First-principles data

r²SCAN-D4//ωB97X-D3(BJ) gives the reaction ScCl₃(AsH₃)(g) + e⁻ → ScCl₃(g) + AsH₃⁺(g) + 2e⁻ (remark: not checked against measurements) a thermochemical threshold at 0 K of 10.50 eV.
B2GP-PLYP-D3(BJ)//ωB97X-D3(BJ) gives the gas-phase dissociative ionization e⁻ + Zr(OtBu)3 → Zr(OtBu)2 + OtBu⁺ (rearranged) + 2 e⁻ (remark: not checked against measurements) a thermochemical threshold at 0 K of 11.26 eV.
CCSD(T)//ωB97X-D3(BJ) gives electron-impact cracking of AsO₂Cl gas to AsOCl⁺ + O + 2e⁻ (remark: not checked against measurements) a thermochemical threshold at 0 K of 13.76 eV.
PBE0-D3(BJ)//ωB97X-D3(BJ) predicts that the gas-phase dissociative ionization e⁻ + SiMe3(NEtMe) → SiMe3⁺ + NEtMe + 2 e⁻ (remark: not checked against measurements) has a thermochemical threshold at 0 K of 10.04 eV.
B2GP-PLYP-D3(BJ)//ωB97X-D3(BJ) predicts that the gas-phase dissociative electron attachment e⁻ + SiMe2(iPr) → SiMe2 + iPr⁻ (remark: not checked against measurements) has a thermochemical threshold at 0 K of 2.72 eV.
r²SCAN-D4//ωB97X-D3(BJ) gives the gas-phase dissociative ionization e⁻ + ZnCl(NMe2) → Zn(NMe2)⁺ + Cl + 2 e⁻ (remark: not checked against measurements) a thermochemical threshold at 0 K of 11.70 eV.
ωB97M-V//ωB97X-D3(BJ) predicts that the gas-phase dissociative electron attachment e⁻ + WOCl4(SMe2) → WOCl4⁻ + Me2S (remark: not checked against measurements) has a thermochemical threshold at 0 K of -3.11 eV.
PBE0-D3(BJ)//ωB97X-D3(BJ) gives the gas-phase dissociative ionization e⁻ + RuCp(allyl)(CO) → Ru(allyl)(CO)⁺ + Cp + 2 e⁻ (remark: not checked against measurements) a thermochemical threshold at 0 K of 11.21 eV.